Computed values

## non-crystalline HfO2 with 6.7 surface OH groups per square nanometer, reaction O-H* + butanal → O-(butanal·H)*, 1.19 nm² supercell
r²SCAN+rVV10 results
remark: one patch of a glass that a learned potential made; other bonds change too
H-O distance at the transition state (a bond that the reaction forms): 1.21 Å
C-O distance at the transition state (a bond that the reaction forms): 1.44 Å
O-H distance at the transition state (a bond that the reaction breaks): 1.20 Å
lower bound on the transition state's imaginary frequency: 814 cm-1